Calculated properties

[HSE] Ag2PtSr5 (space group C2/c), Cd dopant on an Ag site (CdAg), 25% Cd: mean density of states in a window of roughly ±0.4 eV centred on EF = 0.544 states/eV per atom
[HSE] FeHf6Te2 (space group P31m), P dopant on a Te site (PTe), 1 in 6: mean density of states in a window of roughly ±0.4 eV centred on EF = 0.385 states/eV per atom